Q: What does r2SCAN+rVV10 give for the nickel chromium vanadium oxide NiCrVO5 (space group #15) (remark: the magnetic order is undecided)?
A: The magnetic moment is 0.00 μB per atom.

Q: What does r2SCAN give for LiMnPdAs (space group Cmme)?
A: The magnetic moment is 0.00 μB per atom.